Simulation summary

Formula  System  Functional  Remark  Result
reaction NH3* + F* → NH2* + HF* on the Mo(321) surface  -  harmonic transition-state theory on optB88-vdW//rev-vdW-DF2  the same calculation in rev-vdW-DF2 missed its lab check on barriers  log10 of the forward rate constant in site⁻¹ s⁻¹ at 200 °C and unit coverages 0.6; log10 of the forward rate constant in site⁻¹ s⁻¹ at 300 °C and unit coverages 2.6; log10 of the forward rate constant in site⁻¹ s⁻¹ at 400 °C and unit coverages 4.0; log10 of the reverse reaction rate per site in s⁻¹ at unit coverages and 300 °C 9.8
Ru(cyclo-CH2CHCHCHCHCH)* → Ru* + cyclo-CH2CHCHCHCHCH* on Ru(10-11)  -  harmonic transition-state theory on RPBE//rev-vdW-DF2  the barrier may be too low, as DFT didn't follow the whole path  lg(k_fwd/s⁻¹) at 200 °C 4.9; lg(k_fwd/s⁻¹) at 300 °C 6.4; lg(k_fwd/s⁻¹) at 400 °C 7.3; log10 of the reverse reaction rate per site in s⁻¹ at unit coverages and 300 °C 4.7
reaction Ir(acac)3* + O* → Ir(acac)2* + CH3C(O)2CHC(CH3)O* on Ir(111) precovered with 5.0 O per nm²  1.61 nm² cell, acac: acetylacetonate  harmonic transition-state theory on optB88-vdW//rev-vdW-DF2  the same calculation in rev-vdW-DF2 missed its lab check on clean surfaces' barriers; the barrier may be too low, as DFT didn't follow the whole path; the path may rise further; only an estimate, as no saddle converged; may be too fast, as any rise to the separated fragments isn't counted  log10 of the forward rate constant in site⁻¹ s⁻¹ at 200 °C and unit coverages -14.0; log10 of the forward rate constant in site⁻¹ s⁻¹ at 300 °C and unit coverages -9.2; log10 of the forward rate constant in site⁻¹ s⁻¹ at 400 °C and unit coverages -5.9
C–F bond cleavage in chemisorbed CF, leaving C and F adatoms on Rh(111)  -  harmonic transition-state theory on r2SCAN+rVV10//rev-vdW-DF2  the same calculation in rev-vdW-DF2 missed its lab check on barriers; the slab's lower magnetic state isn't used  lg(k_fwd/s⁻¹) at 200 °C -2.4; lg(k_fwd/s⁻¹) at 300 °C 0.3; lg(k_fwd/s⁻¹) at 400 °C 2.2; log10 of the reverse reaction rate per site in s⁻¹ at unit coverages and 300 °C 1.5